With SevenNet-l3i5 (machine-learned potential), we obtain for Ti3Fe2Zn [P4/mmm, tetragonal] (7.5 GPa) a wavenumber of the lowest-lying optical phonon at the Brillouin zone centre (negative if imaginary) of 104.5 cm^-1.
Calculations on YC [Cmcm] with MACE-MPA-0 (machine-learned potential) yield a wavenumber of the lowest-lying optical phonon at the Brillouin zone centre (negative if imaginary) of 98.92 cm^-1.
Calculations on KNa2Au3SbP [R3m, rhombohedral] with PET-OMAD-S (machine-learned potential) yield a wavenumber of the lowest-lying optical phonon at the Brillouin zone centre (negative if imaginary) of 44.12 cm^-1.
With PBEsol, we obtain for Co2CdGe2 [P-3m1, trigonal] a wavenumber of the lowest-lying optical phonon at the Brillouin zone centre (negative if imaginary) of 110.1 cm^-1.
Calculations on ordered CdS0.8Se0.2 [R3m, rhombohedral] (4 GPa) with HSE06 yield a wavenumber of the lowest-lying optical phonon at the Brillouin zone centre (negative if imaginary) of 24.13 cm^-1.
With HSE12s, we obtain for Si3C [P-3m1, trigonal] (+1% axial strain in the [11-20] direction) a wavenumber of the lowest-lying optical phonon at the Brillouin zone centre (negative if imaginary) of 92.77 cm^-1.
Calculations on MgCd4SSe4 [Imm2] with PBEsol yield a wavenumber of the lowest-lying optical phonon at the Brillouin zone centre (negative if imaginary) of 34.91 cm^-1.
Calculations on Cs2Na2Mg4As3P [I4mm] (at 4 GPa) with PBEsol yield a wavenumber of the lowest-lying optical phonon at the Brillouin zone centre (negative if imaginary) of 60.37 cm^-1.